Calculated properties

Hf4Co2NiPd [Pmm2], SL with (m, n) = (2, 2) by r2SCAN => average distance from Pd to its 9 nearest neighbors 2.736 Å